First-principles data

sphalerite zinc selenide, Asᵢ; r²SCAN (remark: the spin is unsure; a lower state may be missing; the guest may have taken a host atom's site); number of unpaired electrons (q = +3): 0.0
cubic magnesium oxide (#225), Y_Mg; r²SCAN; number of unpaired electrons (q = +1): 0.0; number of unpaired electrons (q = 0): 1
zinc-blende GaAs (F-43m), interstitial Ti; r²SCAN (remark: the spin is unsure; a lower state may be missing); number of unpaired electrons (q = +2): 2; number of unpaired electrons (q = +1): 3; local magnetic moment on the Ti atom in charge state +2, within its PAW sphere: 1.41 Bohr magnetons; local magnetic moment on the Ti atom in charge state +1, within its PAW sphere: 1.78 Bohr magnetons
diamond cubic silicon (#227), Pt_Si; r²SCAN (remark: the spin is unsure); number of unpaired electrons (q = +2): 0.0; number of unpaired electrons (q = +1): 1; number of unpaired electrons (q = 0): 0.0; number of unpaired electrons (q = -1): 1; local magnetic moment on the Pt atom in charge state +1, within its PAW sphere: 0.18 Bohr magnetons; local magnetic moment on the Pt atom in charge state -1, within its PAW sphere: 0.20 Bohr magnetons